Computed values

When the (010) surface of Ag2CuSn [Pm] (20.6 Å film) is calculated with DFT (r2SCAN) (remark: doubtful: it includes the strain energy of another functional's geometry), the surface energy σ is 0.67 J m-2.
When the (100) face of monoclinic ordered Zr0.5Ti0.5Si [P21/m, No. 11] (10.3 Å thick layer) is calculated with DFT-PBEsol, the surface energy σ is 2.02 J m-2.